Q: What does r2SCAN+rVV10 give for the reaction As(CH3)3(g) → As(CH3)2* + CH3* (dissociative adsorption; As(CH3)2 goes to the As atom and CH3 to the Ga atom) at two bonded surface atoms (bare Ga and bare As) on clean GaAs (110) facet (surface cell area 1.35 nm²)?
A: The length of the new As-As bond in the product is 2.45 Å and the length of the new C-Ga bond in the product is 1.98 Å.